formula; symmetry; functional; electronic density of states near the Fermi level (within about 0.4 eV) [states/eV per atom]; frequency of the highest optical mode at Γ in the computed cell [cm^-1]; mixing enthalpy with respect to P4mm CaLaRu2Sn2 and P4mm CaLaIr2Sn2 [meV per atom]
Sn4RuIr3La2Ca2; Fmm2; DFT-r2SCAN; 0.542; 213.6; -4.504